Simulation summary

## GaPtSc (space group P-6m2), neutral Ga-on-Pt antisite defect, 36-atom cell
r2SCAN meta-GGA results
mean radial shift ⟨Δr⟩ of the defect's first neighbours (negative if inward): -0.009 angstrom
largest host-atom relaxation distance: 0.193 angstrom

## molybdic oxide (space group Pnna), neutral Mo vacancy, 32-atom cell
DFT (PBEsol) results
mean radial shift ⟨Δr⟩ of the defect's first neighbours (negative if inward): -0.480 angstrom
largest host-atom relaxation distance: 1.741 angstrom

## Bi2Sb2S3 (space group R-3m), neutral S vacancy (6-fold site), 28-atom cell
r²SCAN+D3(BJ) results
mean radial shift ⟨Δr⟩ of the defect's first neighbours (negative if inward): -0.101 angstrom
largest host-atom relaxation distance: 0.160 angstrom

## Al4Cu3Ir4Mo (space group C2), neutral Ir vacancy (next to 5 Al, 4 Cu, 2 Ir and 1 Mo), 36-atom cell
r2SCAN meta-GGA results
mean radial shift ⟨Δr⟩ of the defect's first neighbours (negative if inward): -0.017 angstrom
largest host-atom relaxation distance: 0.131 angstrom

## SnPb3S2Se2 (space group Pmm2), neutral S vacancy (site 1 of 2), 32-atom cell
r2SCAN meta-GGA results
mean radial shift ⟨Δr⟩ of the defect's first neighbours (negative if inward): -0.088 angstrom
largest host-atom relaxation distance: 0.351 angstrom

## H2InPO5 (space group P-1), neutral O vacancy (site 4 of 5), 36-atom cell
HSE06 hybrid DFT results
mean radial shift ⟨Δr⟩ of the defect's first neighbours (negative if inward): -0.607 angstrom
largest host-atom relaxation distance: 0.672 angstrom

## AlGaS3 (space group R32), neutral Ga vacancy, 40-atom cell
r2SCAN meta-GGA results
mean radial shift ⟨Δr⟩ of the defect's first neighbours (negative if inward): 0.041 angstrom
largest host-atom relaxation distance: 0.346 angstrom

## NiSrGe3 (space group I4mm), neutral Sr vacancy, 25-atom cell
r2SCAN meta-GGA results
mean radial shift ⟨Δr⟩ of the defect's first neighbours (negative if inward): -0.066 angstrom
largest host-atom relaxation distance: 0.133 angstrom

## La2Ir4GaSi3 (space group P-4m2), neutral Ga-on-Si antisite (5-fold site), 30-atom cell
r2SCAN meta-GGA results
mean radial shift ⟨Δr⟩ of the defect's first neighbours (negative if inward): 0.075 angstrom
largest host-atom relaxation distance: 0.200 angstrom

## Zn3Mg2S4Se (space group Cm), neutral S vacancy (site 4 of 4), 30-atom cell
HSE06 hybrid DFT results
mean radial shift ⟨Δr⟩ of the defect's first neighbours (negative if inward): -0.252 angstrom
largest host-atom relaxation distance: 0.512 angstrom

## Cu9Pd2Pt (space group P4/mmm), neutral Pt vacancy, 48-atom cell
r2SCAN meta-GGA results
mean radial shift ⟨Δr⟩ of the defect's first neighbours (negative if inward): -0.055 angstrom
largest host-atom relaxation distance: 0.061 angstrom

## Sc4Y2Ge3O2 (space group I4/mmm), neutral Y vacancy, 33-atom cell
r2SCAN meta-GGA results
remark: doubtful: the result may have an error that comes from the set-up or the analysis
mean radial shift ⟨Δr⟩ of the defect's first neighbours (negative if inward): 0.133 angstrom

## Rb2AsP2 (space group Fmmm), neutral Rb vacancy (8-fold site), 50-atom cell
r2SCAN meta-GGA results
mean radial shift ⟨Δr⟩ of the defect's first neighbours (negative if inward): 0.076 angstrom
largest host-atom relaxation distance: 0.174 angstrom

## Ga2In3Te5 (space group C2/m), neutral Te-on-In antisite defect (site 2 of 2), 30-atom cell
r2SCAN meta-GGA results
mean radial shift ⟨Δr⟩ of the defect's first neighbours (negative if inward): 0.096 angstrom
largest host-atom relaxation distance: 0.148 angstrom

## In5Ga3Te2Se6 (space group P3m1), neutral Ga-on-In antisite (site 5 of 5), 48-atom cell
r²SCAN+D3(BJ) results
mean radial shift ⟨Δr⟩ of the defect's first neighbours (negative if inward): -0.155 angstrom
largest host-atom relaxation distance: 0.172 angstrom

## Al2Ga2N3As (space group Cm), neutral Ga vacancy (site 4 of 4), 32-atom cell
r2SCAN meta-GGA results
remark: doubtful: the result may have an error that comes from the set-up or the analysis
mean radial shift ⟨Δr⟩ of the defect's first neighbours (negative if inward): 0.406 angstrom

## Zr3YN4 (space group Cmmm), neutral N vacancy (next to 1 Y and 5 Zr), 32-atom cell
r2SCAN meta-GGA results
mean radial shift ⟨Δr⟩ of the defect's first neighbours (negative if inward): 0.072 angstrom
largest host-atom relaxation distance: 0.086 angstrom

## Sn2In3RhSc3 (space group P31m), neutral Sn vacancy, 27-atom cell
r2SCAN meta-GGA results
mean radial shift ⟨Δr⟩ of the defect's first neighbours (negative if inward): -0.108 angstrom
largest host-atom relaxation distance: 0.335 angstrom

## Sc3ZrN4 (space group Pm-3m), neutral N vacancy (next to 4 Sc and 2 Zr), 32-atom cell
r2SCAN meta-GGA results
mean radial shift ⟨Δr⟩ of the defect's first neighbours (negative if inward): 0.077 angstrom
largest host-atom relaxation distance: 0.097 angstrom

## Ga3In3Sc2N8 (space group Cm), neutral N vacancy (site 6 of 8), 32-atom cell
r2SCAN meta-GGA results
mean radial shift ⟨Δr⟩ of the defect's first neighbours (negative if inward): -0.059 angstrom
largest host-atom relaxation distance: 0.206 angstrom

## Pd3TiCa2Sb4 (space group P-4m2), neutral Ca-on-Sb antisite defect (site 3 of 3), 30-atom cell
r2SCAN meta-GGA results
mean radial shift ⟨Δr⟩ of the defect's first neighbours (negative if inward): 0.232 angstrom
largest host-atom relaxation distance: 0.422 angstrom

## TiRu5Al4 (space group P4/mmm), neutral Ru-on-Al antisite (site 1 of 2), 40-atom cell
r2SCAN meta-GGA results
mean radial shift ⟨Δr⟩ of the defect's first neighbours (negative if inward): 0.011 angstrom
largest host-atom relaxation distance: 0.068 angstrom

## AlIn3As2Sb2 (space group P1), neutral As vacancy (next to 2 Al and 2 In), 32-atom cell
r2SCAN meta-GGA results
mean radial shift ⟨Δr⟩ of the defect's first neighbours (negative if inward): -0.132 angstrom
largest host-atom relaxation distance: 1.038 angstrom

## Al4NiRhIr2 (space group P4mm), neutral Al vacancy (next to 6 Al, 4 Ir and 4 Ni), 32-atom cell
r2SCAN meta-GGA results
mean radial shift ⟨Δr⟩ of the defect's first neighbours (negative if inward): -0.020 angstrom
largest host-atom relaxation distance: 0.087 angstrom

## PdF5 (space group C2/c), neutral F vacancy (site 2 of 3), 36-atom cell
r²SCAN+D3(BJ) results
mean radial shift ⟨Δr⟩ of the defect's first neighbours (negative if inward): 0.070 angstrom
largest host-atom relaxation distance: 0.230 angstrom

## Pt2TaS2Se4 (space group Cm), neutral S vacancy (next to 2 Pt and 1 Ta), 27-atom cell
r²SCAN+D3(BJ) results
mean radial shift ⟨Δr⟩ of the defect's first neighbours (negative if inward): 0.008 angstrom
largest host-atom relaxation distance: 0.378 angstrom

## lanthanum scandate (space group P-6m2), neutral Sc-on-La antisite defect, 45-atom cell
r2SCAN meta-GGA results
mean radial shift ⟨Δr⟩ of the defect's first neighbours (negative if inward): -0.209 angstrom
largest host-atom relaxation distance: 0.209 angstrom

## W3V2CN4 (space group P3m1), neutral N vacancy (site 3 of 4), 40-atom cell
r2SCAN meta-GGA results
mean radial shift ⟨Δr⟩ of the defect's first neighbours (negative if inward): -0.034 angstrom
largest host-atom relaxation distance: 0.037 angstrom

## In8P3As2Sb3 (space group Cm), neutral In vacancy (site 3 of 8), 48-atom cell
DFT (PBEsol) results
mean radial shift ⟨Δr⟩ of the defect's first neighbours (negative if inward): -0.234 angstrom
largest host-atom relaxation distance: 0.643 angstrom

## RuScK2O6 (space group Fm-3m), neutral O vacancy, 40-atom cell
r2SCAN meta-GGA results
mean radial shift ⟨Δr⟩ of the defect's first neighbours (negative if inward): 0.121 angstrom
largest host-atom relaxation distance: 0.154 angstrom

## Ga3In5P6Sb2 (space group Fmm2), neutral Sb vacancy, 32-atom cell
DFT (PBEsol) results
mean radial shift ⟨Δr⟩ of the defect's first neighbours (negative if inward): -0.225 angstrom
largest host-atom relaxation distance: 0.563 angstrom

## V6HfP4 (space group P-6m2), neutral P vacancy (6-fold site), 33-atom cell
r2SCAN meta-GGA results
mean radial shift ⟨Δr⟩ of the defect's first neighbours (negative if inward): -0.006 angstrom
largest host-atom relaxation distance: 0.161 angstrom